DFT results

r2SCAN ΔSCF on r2SCAN+rVV10 geometries run on α-cristobalite SiO2(101) surface with 4.9 single silanol groups per nm², C atom (in C7H19HfN2O; bonded to 3 H and N; 3.1 Å above the adsorbate-free surface's top heavy atom) of the adsorbed product of the step O-Hf(NEtMe)3* + MeOH → O-Hf(NEtMe)2(OMe)* + HNEtMe (earlier: Hf(NEtMe)4 binds at O-H and loses NEtMe as HNEtMe), coverage 0.61 per nm² (remark: its lab check passed, but had no case like this; the product may have lower forms) finished: C 1s XPS binding energy referred to the vacuum level of the surface before adsorption and calibrated to a single measured peak = 291.10 eV
r2SCAN ΔSCF on r2SCAN+rVV10 geometries run on H-covered Si(100)-p(2×1) with all dimers doubly occupied (one H per dimer Si), C atom (in C5H13AlO; bonded to 3 H and Al; one of 2 alike) of reacted AlMe2(OiPr) (inserted into a surface Si-Si bond), coverage 0.85 per nm² (remark: its lab check passed, but had no case like this; other products may be lower) finished: C 1s XPS binding energy referred to the vacuum level of the surface before adsorption and calibrated to a single measured peak = 287.91 eV
HSE06 ΔSCF on r2SCAN+rVV10 geometries run on clean α-Al2O3(0001), C atom (bonded to H, 2 C and Co; one of 5 alike) of intact adsorbed CoCp(CO)2, coverage 0.73 per nm² (remark: its lab check passed, but had no case like this) finished: C 1s XPS binding energy referred to the vacuum level of the surface before adsorption and calibrated to a single measured peak = 290.88 eV
PBEsol ΔSCF on r2SCAN+rVV10 geometries run on uncovered (110) face of molybdenum, C atom (in C2H5N; bonded to 3 H and N) of the adsorbed product of the step NMe2* → MeN=CH2* + H* (earlier: NMe2 is adsorbed alone), coverage 0.89 per nm² (remark: its lab check passed, but had no case like this; the product may have lower forms) finished: C 1s XPS peak position on a Fermi-referenced binding-energy scale calibrated with one measured line = 285.37 eV
HSE06 ΔSCF on r2SCAN+rVV10 geometries run on amorphous InGaZnO4 bearing 6.9 OH groups per square nanometer, C atom (bonded to O, and to O and Ga of the surface) of intact adsorbed CO, coverage 0.86 per nm² (remark: its lab check passed, but had no case like this; one small patch, and a learned potential made the glass; the surface is metastable, as it has a lower form; at best metastable, as a reacted form is lower; a bond of the surface opens; less sure, as electrons probably drifted into a level that the hole pulls down) finished: C 1s XPS binding energy referred to the vacuum level of the surface before adsorption and calibrated to a single measured peak = 292.57 eV
HSE06 ΔSCF on r2SCAN+rVV10 geometries run on hydroxylated monoclinic HfO2(-111) surface (2.3 terminal OH/nm², 2.3 bridging OH/nm²), C atom (bonded to 3 C) of intact adsorbed benzaldehyde, coverage 0.76 per nm² (remark: its lab check passed, but had no case like this) finished: C 1s XPS binding energy referred to the vacuum level of the surface before adsorption and calibrated to a single measured peak = 290.90 eV
PBEsol ΔSCF on r2SCAN+rVV10 geometries run on (2×2) phase of fcc-site O on Ir(111) at 1/4 ML coverage, C atom (bonded to 3 H and Si; one of 3 alike) of intact adsorbed SiMe3Cl, coverage 0.98 per nm² (remark: its lab check passed, but had no case like this; at best metastable, as a reacted form is lower; the hole is probably overscreened in this small cell) finished: C 1s XPS peak position on a Fermi-referenced binding-energy scale calibrated with one measured line = 284.09 eV
r2SCAN ΔSCF on r2SCAN+rVV10 geometries run on gaseous 1-methylcyclopentadiene (MeCpH), C atom (bonded to H and 2 C; C-C 1.35 to 1.46 Å; the higher in binding energy of 2 such), isolated molecule finished: C 1s CEBE (vs. vacuum, calibrated to one measured line) = 290.12 eV, C 1s BE shift from C with 4 bonded H neighbors in CH4 vapor = -0.72 eV, initial-state C 1s chemical shift referenced to C bonded to 4 H atoms in the free CH4 molecule = 0.41 eV, screening term in ΔE_B(C 1s) relative to C bound to 4 H in CH4(g) = -1.13 eV